Calculated properties

Calculations on an In atom (bonded to 6 O; 2.95 Å from the defect) at an O vacancy holding one H (charge -1; as H on metal; the missing O was bonded to 2 In and 1 Ga; nearest metals Ga at 2.1 Å, Ga at 2.3 Å, In at 2.6 Å, In at 2.8 Å and In at 3.5 Å) in non-crystalline InGaZnO4 with HSE06 on r2SCAN geometries (remark: such values missed their lab check, which had only other elements; a learned potential made the glass; it may ionize in a larger cell; metals trap two of the electrons, and in HSE06 such forms are almost never as stable as charge +1) yield a quadrupole coupling C_Q of ¹¹⁵In of 182 MHz.